{"compound": "SrNiF6", "space_group": "R-3m", "method": "PET-OMAD-S (machine-learned potential)", "lowest optical phonon at the zone centre (negative if imaginary) [cm⁻¹]": 38.75}
{"compound": "V₄Co₄SiGe₃", "space_group": "P-43m, No. 215", "system": "at 4 GPa", "method": "PBEsol", "remark": "without LO-TO splitting", "top optical phonon [cm⁻¹]": 396}